Computed values

Calculations on the transition state in the aqueous oxidation of the Ge-H bond of GeH3-H by HO2⁻ (3 further explicit waters, etchant at 1 mol/L, one-step oxidation; at this point: Ge-O forms, H-O forms, Ge-H breaks, O-O breaks and H transfer) with B3LYP-D4/C-PCM yield a Ge–H_LG distance (LG: leaving group) of 1.656 angstrom, an abs(ν_imag) of 780 cm-1, a r(Ge–O, forming) of 2.747 angstrom and an angle of the bond being formed to the leaving-group bond of 18 deg.

With RPBE//rev-vdW-DF2, we obtain for H2_ad → 2 H_ad on Mo(321) with a preadsorbed F layer of 10.8 atoms nm⁻² (in-plane cell area 1.11 nm²) (remark: it binds differently on the clean surface) a ΔEa,app (covered − clean), with gas-phase reference states of 0.86 eV.

With r²SCAN, we obtain for a Zn atom (bonded to 5 O; 3.60 Å from the defect) at interstitial H (charge -1; as a hydroxyl; nearest metals Zn at 2.2 Å, In at 2.6 Å, Zn at 2.9 Å, In at 3.1 Å and In at 3.1 Å) in amorphous In-Zn-O with In:Zn = 2:1 (remark: such values missed their lab check; a learned potential made the glass; the structure isn't a minimum in HSE06; it may ionize in a larger cell; metals trap two of the electrons, and in HSE06 such forms are almost never as stable as charge +1; includes a lasting rearrangement of the glass) a ⁶⁷Zn quadrupole coupling constant (C_Q) of 12.7 MHz and an electric field gradient asymmetry parameter of 0.50.

With HSE06, we obtain for B_{C} in 4H-silicon carbide (4H polytype, charge +1, spin 1, on the quasi-cubic site of C, about Cs symmetry, nucleus: Si with 3 C at 1.87 to 1.88 Å and 1 B at 2.01 Å, 2.01 Å from the atom with the most spin) (remark: the ground state is unsure; the isotropic part lacks core polarization) a Si-29 contact hyperfine constant of 4.39 MHz and a ²⁹Si anisotropic hyperfine parameter b (with A∥ = a + 2b) of -9.30 MHz.

Calculations on the reaction Si-H* + Hf(NMe2)4 → Si-Hf(NMe2)3* + HNMe2 (Hf(NMe2)4 = tetrakis(dimethylamido)hafnium) on Si0.5Ge0.5(100)(2×1) at 1 ML H coverage (one H on each dimer atom) (A = 1.22 nm² per cell) with HSE06-D3(BJ)//r2SCAN+rVV10 (remark: not checked against measurements; one random arrangement of the alloy) yield a reaction energy to the adsorbed products, relative to the separated reactants of -0.93 eV, a reaction energy between isolated reactants and isolated products of -0.47 eV and a ΔE_des (gaseous product) of 0.46 eV.

With r2SCAN ΔSCF on r2SCAN+rVV10 geometries, we obtain for a surface Ga atom (bonded to 3 O, and to C of the adsorbate; 1.8 Å below the adsorbate-free surface's top heavy atom) beside intact adsorbed C2H4 on clean amorphous InGaZnO4 surface (adsorbed at an areal density of 0.86/nm²) (remark: its lab check passed, but had no case like this; one small patch, and a learned potential made the glass; a bond of the surface opens) a gallium 2p3/2 core-electron binding energy shift (ΔCEBE) from the same level in the substrate of -0.32 eV, a Ga 2p3/2 core-level shift excluding final-state screening, relative to the same line of the substrate of -0.33 eV and a Ga 2p3/2 core-level shift from the substrate line (final-state part only) of 0.01 eV.

Calculations on the gas-phase ion-pair formation e⁻ + Ti(NEt2)2 → Ti(NEt2)⁻ + NEt2⁺ (rearranged) + e⁻ with r2SCAN-D4//ωB97X-D3(BJ) (remark: not checked against measurements) yield a thermochemical threshold at 0 K of 8.27 eV.

With B2GP-PLYP-D3(BJ)//ωB97X-D3(BJ), we obtain for the gas-phase dissociative ionization e⁻ + Nb(NtBu)F → NbF⁺ + NtBu + 2 e⁻ (remark: not checked against measurements; an electronic state is unsure) a thermochemical threshold at 0 K of 13.02 eV.